Simulation summary

* InGaSbP [Cm]: HSE06 hybrid DFT calculated electronic band gap 1.15 eV
* TiNbAl6 [#12], V_{Al}× (next to 8 Al, 1 Nb and 3 Ti), 24-atom supercell: DFT (PBE) average outward breathing displacement of the defect's nearest neighbours -0.038 Å, maximum atomic displacement in the host lattice 0.121 Å
* BaPtAs [#198]: DFT (PBEsol) average volume per atom 25.3 A^3/atom
* TiMoSi2(010) slab [#11], 6.0 Å thick film: DFT (PBEsol) average nearest-neighbour interatomic distance 2.434 Å, film thickness (nucleus to nucleus) 4.173 Å, shortest interatomic contact 2.389 Å
* CoNi2Si6(100) slab [#71], 7.6 Å thick film: DFT (PBEsol) average nearest-neighbour interatomic distance 2.305 Å, film thickness (nucleus to nucleus) 5.779 Å, shortest interatomic contact 2.260 Å
* Ti2CO [R-3m], (11-20) surface, 7.5 Å film: MACE-MPA-0 (machine-learned potential) surface formation energy 2.67 J/m^2
* GaAlAsSb(11-20) slab [#160], 8.4 Å thick film: DFT-LDA EA 4.20 eV
* ZnCdSe2O6 [#14]: SevenNet-0 (machine-learned potential) vt (polycrystal) 2.144 km/s, Debye characteristic temperature from elastic data 303.5 K
* LaOBiS2 [#129], freestanding sheet, 1-layer slab: PET-OMat-S+D3(BJ) (machine-learned potential) cleavage energy 0.65 J/m^2
* ZrTi3Si4 [Pm], neutral Si vacancy (site 2 of 4), 32-atom cell: DFT (PBE) DOS near EF (about ±0.4 eV) 0.553 states/eV per atom
* Mg4HfTiO8 [#17], V_{Mg}× (site 2 of 3), 28-atom supercell: DFT (PBEsol) (remark: doubtful: the cell isn't fully relaxed) total magnetic moment per cell 2 Bohr magnetons, maximum site-projected spin moment 0.325 Bohr magnetons
* Ba2MnFeO6 [#123]: HSE06 hybrid DFT maximum site-projected spin moment 3.501 Bohr magnetons
* ScIn3O6 [R3], Cd substituting for In (site 3 of 3), 1 in 12: PET-OMat-S (machine-learned potential) substitution energy E_sub 2.08 eV
* SrCuSb(11-20) slab [#194], 6.7 Å thick film: DFT (PBE) EA 3.51 eV
* demicheleite-(I) (BiSI) [#62], (010) surface plane, 8.3 Å thick film: DFT-LDA ionization energy 6.22 eV; vs experimental value: BiSI (Pnma): ionisation energy 6.1 eV (approximate; BiOI contamination observed on sample surface)
* Zr2CSn MAX phase [P63/mmc], (11-20) surface, 8.4 Å film: r2SCAN meta-GGA work function φ 3.50 eV
* Na3SbO4 [#13], N_{O} (5-fold site), doped with 12.5% nitrogen: r2SCAN meta-GGA total magnetic moment per cell 1 Bohr magnetons
* rutile HfO2(001) slab, 4.8 Å thick film: LAK (remark: doubtful: it includes the strain energy of another functional's geometry) surface formation energy 2.59 J/m^2
* HfMoP2(010) slab [#44], 6.8 Å thick film: DFT (PBEsol) (remark: doubtful: it includes the strain energy of another functional's geometry) surface formation energy 2.32 J/m^2
* ZrTe2 [#164], freestanding sheet, 1-layer slab: PBE+D3(BJ) cleavage energy 0.57 J/m^2
* Sc5AlN6 [#12]: DFT (PBE) bulk modulus B 203 GPa
* ordered W0.5Mo0.5Te2 [#187], Te_{i}×, -1.5% biaxial (0001) strain, 24-atom supercell, elemental reference states: DFT (PBE) (remark: doubtful: it includes the strain energy of another functional's geometry) formation energy 4.22 eV
* ordered KI0.75Cl0.25 [#229]: r2SCAN meta-GGA highest Gamma-point phonon wavenumber of the calculated cell 116.4 cm-1, Poisson's ratio (Voigt–Reuss–Hill average) 0.284, vL (polycrystal) 2.845 km/s, vt (polycrystal) 1.562 km/s, Debye characteristic temperature from elastic data 155.8 K
* TiTa2MoSi8 [Pmm2]: DFT (PBE) average volume per atom 14.7 A^3/atom